{"formula": "a bilayer of MoSSe (S-Mo-Se from the bottom) on MoSSe (Se-Mo-S from the bottom) sliding from AbA BcB to AbA CaC stacking", "case": "at +4% biaxial strain, sites lettered from the bottom, anions in capitals", "xc": "LDA", "remark": "not checked against measurements; rough, as the gap is nearly or fully closed; the LDA lacks long-range dispersion", "interlayer binding energy E_b [meV/Å^2]": 14.11}